Computed values

Compound, Symmetry, Theory, Remark, Result
Ir4InSn6, I-42m, DFT-r2SCAN, -, elastic modulus c11 203 GPa; elastic modulus c12 73.8 GPa; elastic modulus c13 87.4 GPa; elastic modulus c33 238 GPa; elastic modulus c44 60.2 GPa; elastic modulus c66 26.3 GPa
ScNi3, Pm-3m, DFT-r2SCAN, -, DOS at the Fermi level 0.72 per eV per atom
NaCeO(PO4), C2/c, r²SCAN shifted to the HSE06 gap, -, n(0) 1.77; electronic part of the relative permittivity (εel) 3.14; refractive index n (λ = 589 nm) 1.81; long-wavelength Δn 0.188; birefringence at 589 nm 0.207; reciprocal dispersive power 25
Ta2Ru6C, Fm-3m, DFT-r2SCAN, -, lightness (L*) 80; CIE a* -3; b* -8; C* value in CIELAB color space 9
ScPd5Cu2, Pbam, DFT-r2SCAN, -, average Sc Bader charge 1.63 e; average Pd Bader charge -0.38 e; average Cu Bader charge 0.13 e
La3Mg2Pd4, C2/m, DFT-r2SCAN, -, La-5d N(EF) per eV per La atom 1.08; La-4f N(EF) per eV per La atom 0.083; Pd-4d N(EF) per eV per Pd atom 0.14
BaMn4Sb12, Im-3, r²SCAN+rVV10, -, DOS at the Fermi level 0.49 per eV per atom
NdBi2O4Cl, P4/mmm, DFT-r2SCAN, -, mh* (ab plane) 1.0 m₀; c-axis hole effective mass 1.8 m₀
KSrFeCmO6, F-43m, r²SCAN+U, -, Sr-4d N(EF) per eV per Sr atom 0.001; Fe-3d N(EF) per eV per Fe atom 0.001; N_6d(EF) of curium in states/(eV·Cm atom) 0.00; N_5f(EF) of curium in states/(eV·Cm atom) 0.12; O-2p N(EF) per eV per O atom 0.044
VO(PO4), C2/m, r²SCAN+rVV10, elastically unstable, elastic modulus c46 -25.9 GPa
CuGa2Se3Br, Cm, DFT-HSE06, -, computed energy band gap 1.7 eV
Hg3NpSe2Cl6, C2/m, r²SCAN+rVV10 shifted to the HSE06 gap, -, refractive index at 589 nm for light polarized nearly perpendicular to the ab plane 2.06; refractive index for 589 nm light polarised parallel to the b-axis 2.25; real part of the refractive index at 589 nm with the electric field 3° off the a axis 2.42